formula & system & theory & remark & result \\
\hline
amorphous In-Zn oxide (In:Zn = 1:3) & hydroxyl's O at an O vacancy holding two H (charge +2) & LAK on r2SCAN geometries & such values missed their lab check; a learned potential made the glass & mean magnitude of the ¹⁷O quadrupolar coupling constant C_Q over 7 sites 5.71 MHz; smallest absolute ¹⁷O quadrupole coupling constant C_Q among 7 sites 4.33 MHz; largest absolute ¹⁷O NQCC (C_Q) of 7 oxygen sites 6.67 MHz; standard deviation (1σ) of the magnitude of the ¹⁷O quadrupolar coupling constant C_Q over 7 sites 0.89 MHz \\
In-Ga-O in the amorphous phase (In:Ga at. ratio 1:5) & O atom (of those within 4 Å) whose 1s level changes most at an O vacancy holding one H (charge +1) & HSE06 on r2SCAN geometries & such values missed their lab check; a learned potential made the glass; some sites aren't minima in HSE06; some sites include a lasting rearrangement of the glass & mean magnitude of the ¹⁷O quadrupolar coupling constant C_Q over 24 sites 5.44 MHz; smallest absolute ¹⁷O quadrupole coupling constant C_Q among 24 sites 1.82 MHz; largest absolute ¹⁷O NQCC (C_Q) of 24 oxygen sites 7.02 MHz; standard deviation (1σ) of the magnitude of the ¹⁷O quadrupolar coupling constant C_Q over 24 sites 1.30 MHz; size of the quadrupole coupling C_Q of ¹⁷O, mean over the 11 sites where it's bonded to 3 Ga 5.66 MHz; average magnitude of C_Q = e²qQ/h for ¹⁷O over the 10 sites with a bonding environment of 1 In and 2 Ga 5.96 MHz \\